r2SCAN molecular dynamics run on Si (space group Fd-3m), recoiling Si atom, struck atom bonded to 4 Si, 144 atoms per cell, 0 K, momentum transfer along [1 0.31 -0.38], 56° off the direction to a bonded atom, Si lying 4.5 Å downrange at a lateral offset of 0.2 Å (remark: not checked against measurements; may be too low, as the damage wasn't relaxed; from the kinematics of one head-on collision with a free atom) finished: threshold Xe ion energy for any lasting displacement damage = 28.2 eV, E_min of electrons to transfer E_d (any surviving defect) = 179 keV
r2SCAN molecular dynamics run on AlN (space group P6_3mc), recoiling N atom, wurtzite, PKA bonded to 4 Al, 192-atom supercell at 0 K, recoil direction [-1 0.57 0.43 0.55], 33° from the direction to a bonded neighbor, impact parameter 1.0 Å with the Al atom 1.6 Å ahead (remark: not checked against measurements; from the kinematics of one head-on collision with a free atom) finished: threshold Xe ion energy for any lasting displacement damage = 56.5 eV, E_min of electrons to transfer E_d (any surviving defect) = 113 keV
r2SCAN molecular dynamics run on SiGe (space group F-43m), recoiling Si atom, primary knock-on atom with 4 bonds to germanium, 0 K simulation cell of 144 atoms, launched roughly 3° off [110] and 38° from head-on toward a bonded neighbor, launch line passing 0.2 Å from the silicon atom 3.9 Å ahead (remark: not checked against measurements; from the kinematics of one head-on collision with a free atom) finished: threshold Xe ion energy for any lasting displacement damage = 33.9 eV, E_min of electrons to transfer E_d (any surviving defect) = 209 keV
r2SCAN molecular dynamics run on Al2O3, recoiling O atom, corundum, CN = 4 (Al), 190 atoms, 0 K, PKA direction [-0.23 1 -0.77 0.51], 55° off a PKA-to-ligand vector, impact parameter b = 0.7 Å to O 2.6 Å ahead (remark: this method missed its lab check in oxides; from the kinematics of one head-on collision with a free atom) finished: threshold Xe ion energy for any lasting displacement damage = 96.6 eV, E_min of electrons to transfer E_d (any surviving defect) = 224 keV
r2SCAN molecular dynamics run on Si3N4, recoiling N atom, β-Si3N4 structure, on a threefold axis, bonded to 3 Si, 182-atom cell at 0 K, kicked about 3° off [0001], 87° from pointing at a bonded neighbour, on a line that passes 0.1 Å from the N atom 2.9 Å ahead (remark: not checked against measurements; from the kinematics of one head-on collision with a free atom) finished: threshold Xe ion energy for any lasting displacement damage = 47.1 eV, E_min of electrons to transfer E_d (any surviving defect) = 95.7 keV